compound  space group  functional  remark  result
Y6As2PTe3  C2/m  r2SCAN+rVV10  -  bulk resistivity times mean free path along the axis where the product is largest 47.6 ×10⁻¹⁶ Ω m²
rubidium actinium neptunium oxide Rb4AcNp3O12  Im-3m  r²SCAN  -  net magnetic moment μ 0.00 Bohr magnetons per atom
strontium uranium molybdenum oxide Sr2UMoO6  P2_1/c  r2SCAN+U  -  site-projected magnetic moment of U 0.97 μ_B; site-projected magnetic moment of Mo 1.72 μ_B
niobium vanadium sulfide Nb4VS8  P6_3/mmc  r²SCAN  metallic, and in good metals electrons carry most of the heat  PBEsol Wiedemann-Franz electronic thermal conductivity κel at 300 K 9.4 W/(m·K); K/μ 1.34; compressional wave velocity 6.03 km/s; shear sound velocity 3.69 km/s; Debye-averaged speed of sound 4.07 km/s; T_Debye 461 K; minimum lattice thermal conductivity κ_min 1.1 W/(m·K)
C10H10FeN4O10  P-1  r2SCAN+rVV10  -  average partial charge on iron by Bader partitioning 1.49 e; average partial charge on carbon by Bader partitioning 1.10 e; average partial charge on oxygen by Bader partitioning -1.25 e; average partial charge on nitrogen by Bader partitioning -1.32 e; average partial charge on hydrogen by Bader partitioning 0.53 e
MgRu6As4  P-6m2  r²SCAN  -  density of states at the Fermi energy 0.43 per eV per atom
nickel hafnium silicide Ni2HfSi  P6_3/mmc  r²SCAN  -  N_3d(EF) of Ni in states/(eV·Ni atom) 0.67; N_5d(EF) of Hf in states/(eV·Hf atom) 0.76; N_3p(EF) of Si in states/(eV·Si atom) 0.42
potassium mercury fluoride K3HgF6  P2_1/c  r²SCAN  -  ΔHf -2.34 eV atom⁻¹
GaSiTe  R-3m  r2SCAN+rVV10  -  valence-band hole effective mass within the ab plane 0.83 mₑ; mh* (∥ c) 0.12 mₑ
Y8FeGa2  C2/m  r²SCAN  -  density of states at the Fermi energy 0.83 per eV per atom
AuGaAl  F-43m  r²SCAN  -  intraband plasma frequency 8.11 eV; RMS Fermi velocity 12.9 ×10⁵ m/s; product of electrical resistivity ρ and carrier mean free path λ 10.0 ×10⁻¹⁶ Ω m²
Cs2Fe2O(PO4)2  P-1  r2SCAN+U  -  Cs 5p PDOS per atom integrated over occupied states 6.0; occupied Cs 5p band centre relative to the VBM -6.01 eV; Fe 3d PDOS per atom integrated over occupied states 5.7; occupied Fe 3d band centre relative to the VBM -5.02 eV; P 3p PDOS per atom integrated over occupied states 1.1; occupied P 3p band centre relative to the VBM -4.83 eV